First-principles data

## SiO2 (space group R-3c), compare: structure
DFT-LDA results
theoretical LDA band gap: 5.73 eV
lab value: SiO2 (quartz, P3121): band gap = 9.0 eV (approximate)

## W2BaLi2O8 (space group C2/c), compare: mixture
DFT-LDA results
theoretical LDA band gap: 4.62 eV